Calculated properties

We ran PW6B95-D3(BJ) on a saddle from the learned potential OrbMol-v2 on the gas-phase abstraction Ru(CH3)Cp(CO)2 + O → Ru(CH2)Cp(CO)2 + OH (remark: not checked against measurements; DFT didn't confirm this saddle) and found that its electronic energy of the step 2 of 2 transition state on the triplet surface relative to separated reactants is -17.6 kJ/mol.
When an O atom (bonded to 2 In and 1 Ga at 1.88 to 2.16 Å) in amorphous In-Ga oxide (In:Ga = 1:2) (defect-free, quenched sample 5) is calculated with r2SCAN meta-GGA (remark: such values missed their lab check; a learned potential made the glass), the ¹⁷O NMR quadrupolar coupling parameter C_Q is 4.24 MHz and the EFG asymmetry parameter η is 0.68.
We ran r2SCAN molecular dynamics on a primary knock-on oxygen atom in ZnGaInO4 (layered, Ga/Zn-ordered structure, axes b < a < c, bonded to 3 In and 1 Zn, 182-atom cell at 0 K, kicked along [0.54 -0.85 1], 38° from pointing at a bonded neighbour, on a line that passes 0.7 Å from the O atom 4.7 Å ahead, one trajectory after a recoil of 18.8 eV) (remark: may be off, as a trajectory didn't conserve energy well) and found that its E_pot(t = 314.1 fs) − E_pot(perfect crystal) is 10.67 eV and its E_pot(t = 467.85 fs) − E_pot(perfect crystal) is 9.57 eV.
When Hf-site Ti complexed with O-site C in polar orthorhombic HfO2 (space group Pca21, #29) (charge +1, spin 1/2, on the O site with 3 Hf at a mean 2.10 Å, about C1 symmetry, nucleus: Hf with 7 O at 2.09 to 2.27 Å, 3.11 Å from the atom with the most spin) is calculated with DD-PBE0 on HSE06 geometries (remark: this charge is never the stable one; the electron may be partly the host's own), the site spin magnetisation (Voronoi-cell integration) is 0.009 electrons.
When Sn(i) migration in alpha-CaF2 (path: the lowest for long-range travel, charge +2) is calculated with r2SCAN meta-GGA (remark: depends on the cell's size; a rival form or path lies close; not checked against measurements), the minimum eigenvalue of ΔPij = Pij(saddle) − ⟨Pij(ground state)⟩, averaged over orientations, P being the elastic dipole tensor (positive for expansion) is -0.4 eV, the middle eigenvalue of ΔP = P_saddle − ⟨P_ground state⟩, with ⟨ ⟩ the average over orientations (positive for lattice expansion) is 1.9 eV and the maximum eigenvalue of the elastic dipole difference P_saddle − ⟨Pgs⟩, with ⟨ ⟩ the average over orientations (positive = expansive) is 7.6 eV.
We ran HSE06 on r2SCAN geometries on an O atom (bonded to 1 In and 3 Zn; 3.73 Å from the defect) at an O vacancy (charge +2; the missing O was bonded to 2 In and 2 Zn; nearest metals In at 2.2 Å, Zn at 2.2 Å, In at 2.4 Å, Zn at 2.5 Å and Zn at 3.2 Å) in indium zinc oxide (amorphous, 1 In per 5 Zn) (remark: such values missed their lab check; a learned potential made the glass; the structure isn't a minimum in HSE06) and found that its ¹⁷O NMR quadrupolar coupling parameter C_Q is 1.80 MHz.
When the reactant complex of the gas-phase ligand exchange CoCl2 + SiH3N(CH3)2 → Co(N(CH3)2)Cl + SiH3Cl (quartet) is calculated with ωB97X-D3(BJ), the Co–Cl distance (bond broken in the reaction) is 2.16 angstrom, the Mayer bond order of the Co–Cl bond broken in the reaction is 0.97, the Si–N distance (bond broken in the reaction) is 1.79 angstrom, the Mayer bond order of the Si–N bond broken in the reaction is 0.88, the separation of the cobalt and nitrogen atoms between which the reaction forms a bond is 2.07 angstrom and the Co-N MBO (bond formed on reaction) is 0.43.
When perovskite BaTiO3 with 1 Bi and 1 Na both substituting for Ba per 8 formula units (stress-free P4mm structure, most stable ordering found, pseudocubic frame with a ≤ b ≤ c) is calculated with DFT-LDA (remark: not checked against measurements; functionals give different space groups; the cell is polar, so this may be a frozen ferroelectric's response; includes local shifts around the defects), the ionic polarization P_ion (nominal charges) is 30.0 μC/cm².
When the reaction MoF5* + SiI3* → MoF4* + SiFI3* on Si-terminated hexagonal MoSi2(10-11) is calculated with r2SCAN+rVV10//rev-vdW-DF2 (remark: this method puts whole depositions too far uphill; the surface itself rearranges; an adsorbate has partly split), the surface reaction energy ΔE, each adsorbate in its own cell is 0.66 eV.
We ran RPBE on rescaled r2SCAN geometries on a S interstitial in cubic Al (space group Fm-3m, #225) (p(H2S) = p(H2) = 1 bar, assuming no compound formation) (remark: not checked against measurements) and found that its log10 of the sulfur solubility (atoms per host atom) at 100 °C is -30.9, its log10 of the sulfur solubility (atoms per host atom) at 400 °C is -18.2 and its log10 of the sulfur solubility (atoms per host atom) at 800 °C is -12.2.
When the aqueous cleavage of the Ge-Ge bond of Ge(OGeH3)2(GeH3)-GeH3 (a cluster model of germanium under its native oxide) by HF (3 further explicit waters, etchant at 1 mol/L, associative path) is calculated with PBE0-D3(BJ)/SMD//B3LYP-D4 (remark: this method missed its lab check; the change with temperature is unreliable; rough, as its top isn't a saddle; ωB97M-V's barriers for Ge and SiGe are far above those from measured etch rates), the log10 of the per-bond transition state theory rate in s⁻¹ at 80 °C in 1 M etchant is -7.5.
When SiH2I2* on Ni/Si-terminated NiSi(111) bearing 1.9 pre-adsorbed 1-dimethylamino-2-propoxide (dmap) ligands per nm² (1.54 nm² cell, dmap: 1-dimethylamino-2-propoxide) is calculated with RPBE//rev-vdW-DF2 (remark: the same calculation in rev-vdW-DF2 missed its lab check on clean surfaces; the layer has a lower arrangement that the search missed), the adsorption energy, with more negative values meaning stronger binding is 0.16 eV.
We ran harmonic transition-state theory on optB88-vdW//rev-vdW-DF2 on the elementary step Al(C2H5)(acac)(ads) → Al(C2H5)(ads) + acac(ads) on NiAl(100) with Al termination (acac: acetylacetonate) (remark: the same calculation in rev-vdW-DF2 missed its lab check on barriers; the saddle has no imaginary mode on a rigid slab) and found that its log10 of the rate constant of the forward reaction in s⁻¹ at 200 °C is 2.6, its log10 of the rate constant of the forward reaction in s⁻¹ at 300 °C is 4.6, its log10 of the rate constant of the forward reaction in s⁻¹ at 400 °C is 6.0 and its lg(k_rev/s⁻¹) at 300 °C, site-normalised, unit coverages is 5.0.
We ran PBEsol on r2SCAN geometries on dissolved Na in Ti (space group P63/mmc) (remark: the same calculation in r2SCAN missed its lab check on differences between solutes; this route is in doubt) and found that its Q_vac (equilibrium, from the most stable site) is 2.53 eV.
We ran r2SCAN+rVV10 on Bi single atom on a free-standing 1H-MoTe2 monolayer with a single O-for-Te substitution in the top Te layer (remark: this method missed its lab check) and found that its binding energy at the most stable site, relative to the free atom (positive = bound) is 0.59 eV, its saddle-point energy for passing through, measured from the free-atom limit is 2.64 eV, its energy at the most stable site relative to bulk Bi is 1.96 eV, its energy relative to bulk Bi at the transition state for passing through is 5.18 eV, its relative energy of the deepest site (zero: adatom on pristine sheet) is -0.21 eV and its energy at the through-sheet saddle point with respect to an adatom on the defect-free sheet is 3.01 eV.
When the etch step *Ga + *NH2 + HI(g) → *Ga-I + NH3(g) (HI turning NH2 into NH3) on NH2/NH3-terminated GaN(0001) (3:1 ratio, one ligand on every top Ga) (1.05 nm² surface cell) is calculated with transition-state theory on ωB97M-V//r2SCAN+rVV10 (remark: not checked against measurements; a higher saddle may lie on the way; the polar slab has an unscreened field; the saddle covers only a later part of the step; the saddle may be that of another motion), the log10 of the rate per vacant site in s⁻¹ for barrier crossing from the gas phase, 1 Torr and 25 °C is -3.4, the log10 of the rate per vacant site in s⁻¹ for barrier crossing from the gas phase, 1 Torr and 250 °C is -1.5, the log10 of the rate per vacant site in s⁻¹ for barrier crossing from the gas phase, 1 Torr and 600 °C is -0.5, the log10 of the rate constant in reciprocal seconds for surmounting the barrier from the start of the path, at 25 °C is -6.8, the log10 of the rate constant in reciprocal seconds for surmounting the barrier from the start of the path, at 250 °C is 1.3 and the log10 of the rate constant in reciprocal seconds for surmounting the barrier from the start of the path, at 600 °C is 5.5.
We ran optB88-vdW//rev-vdW-DF2 on Ru(CH2CHCHCH2)(CO)3* → Ru(CH2CHCHCH2)(CO)2* + CO* on Ru(0001) precovered with 10.1 O atoms/nm² (surface cell area 1.59 nm²) (remark: the same calculation in rev-vdW-DF2 missed its lab check on clean surfaces' barriers; the barrier may be too high, as the path starts above the reactants' lowest state; the saddle has no imaginary mode on a rigid slab) and found that its apparent activation barrier, referenced to the gas-phase reactant is -1.14 eV.
When the etch step NF3(g) → F (on 1 Si) + NF2 (on 1 Si) (NF3 breaking its N-F bond) on bare silicon (111) surface, 2×2 adatom–rest-atom reconstruction (1.54 nm² surface cell) is calculated with transition-state theory on r2SCAN+rVV10 (remark: not checked against measurements), the log10 of the rate per vacant site in s⁻¹ for barrier crossing from the gas phase, 1 Torr and 25 °C is 0.1, the log10 of the rate per vacant site in s⁻¹ for barrier crossing from the gas phase, 1 Torr and 250 °C is 1.2, the log10 of the rate per vacant site in s⁻¹ for barrier crossing from the gas phase, 1 Torr and 600 °C is 1.9, the log10 of the rate coefficient in s⁻¹ for crossing the activation barrier from the adsorbed state, 25 °C is 7.0 and the log10 of the rate coefficient in s⁻¹ for crossing the activation barrier from the adsorbed state, 250 °C is 9.2.
When Sb(i) migration in orthorhombic TiSi (space group Pnma, #62) (axes b < c < a) is calculated with r2SCAN meta-GGA (remark: not checked against measurements), the Em along [100] is 2.27 eV, the Em (3D) is 3.06 eV, the transition-state solution energy of Sb, highest saddle, vs. elemental bulk Sb is 8.21 eV, the true interstitial energy above the ground-state configuration on a host lattice site is 2.42 eV and the migration barrier for purely interstitial diffusion, without occupying a host lattice site is 0.65 eV.
We ran LAK on r2SCAN geometries on an O atom (bonded to 2 Ga and 1 Zn; 3.15 Å from the defect) at interstitial H (charge +1; as a hydroxyl; nearest metals Ga at 2.3 Å, Zn at 2.4 Å, Zn at 2.8 Å, Ga at 3.0 Å and Ga at 3.3 Å) in amorphous Ga-Zn oxide (Ga:Zn = 5:1) (remark: such values missed their lab check; a learned potential made the glass) and found that its ¹⁷O NMR quadrupolar coupling parameter C_Q is 5.06 MHz.
When hexafluoroacetylacetone (enol) adsorbed on fluorinated anatase TiO2(101), with 5.2 terminal F and 5.2 bridging F per nm² (non-dissociative adsorption, θ = 0.86 nm⁻²) is calculated with rev-vdW-DF2//r2SCAN+rVV10 (remark: not checked against measurements), the Ead (negative values indicate attraction to the surface) is -0.38 eV.
We ran r2SCAN meta-GGA on an O atom (bonded to 2 In and 2 Zn at 1.98 to 2.23 Å) in indium zinc oxide (amorphous, 1 In per 1 Zn) (pristine, quenched model 5) (remark: such values missed their lab check; a learned potential made the glass) and found that its ¹⁷O NMR quadrupolar coupling parameter C_Q is -2.23 MHz and its EFG asymmetry parameter η is 0.48.
We ran r2SCAN meta-GGA on the P–vacancy complex in cubic W (space group Pm-3n, #223) (lowest-energy W site, P coordinated by 10 W) (remark: not checked against measurements) and found that its binding energy Eb between the vacancy and the P interstitial (zero-point vibrations omitted, positive if binding is favourable) is 6.71 eV and its vacancy trapping energy of interstitial phosphorus with zero-point correction (positive when trapping is favorable) is 6.76 eV.
When layer of C adatoms on the Al-terminated (10-11) surface of Ni2Al3 (surface cell area 1.21 nm²) is calculated with rev-vdW-DF2, the work function at an adsorbate density of 0.8 nm⁻² is 4.01 eV, the q_Bader per adsorbate (average, 0.8 nm⁻²) is -2.85 e, the work function at an adsorbate density of 4.1 nm⁻² is 4.93 eV and the q_Bader per adsorbate (average, 4.1 nm⁻²) is -2.79 e.